First-principles data

We ran transition-state theory on rev-vdW-DF2//r²SCAN+rVV10 on the reaction [C6H17N2Si]* + Hf(NMe2)4 → NMe2* + [C6H17N2Si]Hf(NMe2)3* (Hf(NMe2)4 = tetrakis(dimethylamido)hafnium) at a full inhibitor layer of bis(dimethylamino)dimethylsilane (bound by SiMe2(NMe2)2 → SiC6H17N2* + ½ H2; 1.9 per nm²) on pristine Ru(0001) (10 Pa gas pressure, 1.57 nm² cell) (remark: not checked against measurements; from a constrained structure, not a true saddle; with estimated vibrations) and found that its log10[k(250 °C)/s⁻¹] for the adsorbed precursor state reacting is -15.5.
When the reaction Ru(dmbd)(CO)3 → Ru(dmbd)(CO)2* + CO (Ru(dmbd)(CO)3 = tricarbonyl(2,3-dimethylbutadiene)ruthenium) at a full inhibitor layer of butylphosphonic acid (bound by BuPO3H2 + OH* → PC4H10O3* + H2O; 3.4 per nm²), less one molecule per cell, on OH-terminated amorphous SiO2 (4.1 OH nm⁻²) (10 Pa gas pressure, 1.45 nm² cell) is calculated with transition-state theory on HSE06-D3(BJ)//r²SCAN+rVV10 (remark: not checked against measurements; from a constrained structure, not a true saddle; one patch of a glass that a learned potential made; the constraint may raise the top; the slab has a lower form; the true top may be higher; with estimated vibrations), the log10[k(250 °C)/s⁻¹] for the adsorbed precursor state reacting is -14.4.
We ran transition-state theory on optB88-vdW//r²SCAN+rVV10 on the reaction MoCl5 → MoCl4* + Cl* at a full inhibitor layer of aniline (bound by aniline + OH* → C6H6N* + H2O; 2.3 per nm²), less one molecule per cell, on hydroxylated monoclinic ZrO2(-111), with 4.5 bridging OH per nm² (1.33 nm² cell, gas at 10 Pa) (remark: not checked against measurements; with estimated vibrations) and found that its log10[k(400 °C)/s⁻¹] for the adsorbed precursor state reacting is 9.5.
When the reaction [C5H7O2]* + RuCp2 → C5H5* + [C5H7O2]Ru(C5H5) (RuCp2 = bis(cyclopentadienyl)ruthenium) at a full inhibitor layer of acetylacetone (enol) (bound by Hacac + NH2* → C5H7O2* + NH3; 3.4 per nm²), less one molecule per cell, on amorphous Si3N4 with 4.3×10¹⁴ cm⁻² NH2 and 4.3×10¹⁴ cm⁻² NH (10 Pa gas pressure, 1.16 nm² cell) is calculated with transition-state theory on HSE06-D3(BJ)//r²SCAN+rVV10 (remark: not checked against measurements; from a constrained structure, not a true saddle; its edge-sharing tetrahedra may be unusually reactive; one patch of a glass that a learned potential made; the slab has a lower form; with estimated vibrations), the log10[k(250 °C)/s⁻¹] for the adsorbed precursor state reacting is -45.0.
When the reaction MoO2Cl2 → MoO2Cl* + Cl* at a full inhibitor layer of pyridine (bound by pyridine → C5H4N* + ½ H2; 4.5 per nm²), less one molecule per cell, on bare TiN(100) surface (10 Pa gas pressure, 1.78 nm² cell) is calculated with transition-state theory on rev-vdW-DF2//r²SCAN+rVV10 (remark: not checked against measurements; from a constrained structure, not a true saddle; the adsorbed precursor is ionized, so this holds only at about one per cell; with estimated vibrations), the log10[k(400 °C)/s⁻¹] for the adsorbed precursor state reacting is 12.1 and the log10 of the one-way (forward) rate per site in s⁻¹ at 400 °C, with no reverse reaction is 4.2.
When the reaction O-H* + Mo(MeCp)(CO)2(NO) → O-Mo(CO)2(NO)* + MeCpH (Mo(MeCp)(CO)2(NO) = dicarbonyl(methylcyclopentadienyl)(nitrosyl)molybdenum) at a full inhibitor layer of acetylacetone (enol) (bound by Hacac + OH* → C5H7O2* + H2O; 3.6 per nm²) on OH-terminated amorphous Al2O3 (7.2 OH nm⁻²) (10 Pa gas pressure, 1.11 nm² cell) is calculated with transition-state theory on optB88-vdW//r²SCAN+rVV10 (remark: not checked against measurements; a surface atom is drawn up, over an unknown barrier; an unconfirmed saddle; one patch of a glass that a learned potential made; the slab has a lower form; with estimated vibrations), the log10[k(250 °C)/s⁻¹] for the adsorbed precursor state reacting is -12.4.
We ran transition-state theory on optB88-vdW//r²SCAN+rVV10 on the reaction Mo(NMe2)4 → Mo(NMe2)3* + NMe2* (Mo(NMe2)4 = tetrakis(dimethylamido)molybdenum) at a full inhibitor layer of (dimethylamino)trimethylsilane (bound by SiMe3(NMe2) → SiC5H14N* + ½ H2; 2.0 per nm²) on pristine W(110) (10 Pa gas pressure, 1.48 nm² cell) (remark: not checked against measurements; the inhibitors move aside, over an unknown barrier; with estimated vibrations) and found that its log10[k(250 °C)/s⁻¹] for the adsorbed precursor state reacting is -14.3.
We ran transition-state theory on rev-vdW-DF2//r²SCAN+rVV10 on the reaction [C4H10O3P]H* + MoCl5 → [C4H10O3P]MoCl4* + HCl at a full inhibitor layer of butylphosphonic acid (bound by BuPO3H2 + OH* → PC4H10O3* + H2O; 3.3 per nm²) on OH-terminated amorphous HfO2 (6.7 OH nm⁻²) (10 Pa gas pressure, 1.19 nm² cell) (remark: not checked against measurements; an unconfirmed saddle; one patch of a glass that a learned potential made; with estimated vibrations) and found that its log10[k(400 °C)/s⁻¹] for the adsorbed precursor state reacting is 6.3.
We ran transition-state theory on optB88-vdW//r²SCAN+rVV10 on the reaction O-H* + PH2(tBu) → O-PH(tBu)* + H2 (PH2(tBu) = (tert-butyl)phosphine) on amorphous Si2N2O (1.7 NH2/nm², 3.4 OH/nm², 3.4 NH/nm²) (10 Pa gas pressure, 1.18 nm² cell) (remark: r2SCAN+rVV10 missed its lab check on sticking probabilities; its edge-sharing tetrahedra may be unusually reactive; one patch of a glass that a learned potential made; the slab has a lower form; with estimated vibrations) and found that its log10[k(250 °C)/s⁻¹] for the adsorbed precursor state reacting is -11.4.
When the reaction HfCpCl3 → Hf(C5H5)Cl2* + Cl* (HfCpCl3 = trichloro(cyclopentadienyl)hafnium) on OH-terminated amorphous TiO2 (4.1 OH nm⁻²) (10 Pa gas pressure, 1.46 nm² cell) is calculated with transition-state theory on ωB97M-V//r²SCAN+rVV10 (remark: r2SCAN+rVV10 missed its lab check on sticking probabilities; one patch of a glass that a learned potential made; the saddle may be that of another motion), the log10[k(250 °C)/s⁻¹] for the adsorbed precursor state reacting is 8.5.
When the reaction [C4H9S]* + Hf(NMe2)4 → NMe2* + [C4H9S]Hf(NMe2)3 (Hf(NMe2)4 = tetrakis(dimethylamido)hafnium) at a full inhibitor layer of butanethiol (bound by BuSH → C4H9S* + ½ H2; 6.1 per nm²) on pristine Co(0001) (10 Pa gas pressure, 1.47 nm² cell) is calculated with transition-state theory on rev-vdW-DF2//r²SCAN+rVV10 (remark: not checked against measurements; a surface atom is drawn up, over an unknown barrier; an inhibitor lifts off the surface, over an unknown barrier; from a constrained structure, not a true saddle; with estimated vibrations), the log10[k(250 °C)/s⁻¹] for the adsorbed precursor state reacting is -36.1.
When the reaction [C4H9O3P]H* + MoO2Cl2 → [C4H9O3P]MoO2Cl* + HCl at a full inhibitor layer of butylphosphonic acid (bound by BuPO3H2 → PC4H10O3* + ½ H2; 5.9 per nm²), less one molecule per cell, on bare Mo(110) (1.54 nm² cell, gas at 10 Pa) is calculated with transition-state theory on rev-vdW-DF2//r²SCAN+rVV10 (remark: not checked against measurements; from a constrained structure, not a true saddle; the adsorbed precursor is ionized, so this holds only at about one per cell; the reference layer relaxed to a lower form; with estimated vibrations), the log10[k(400 °C)/s⁻¹] for the adsorbed precursor state reacting is -6.3.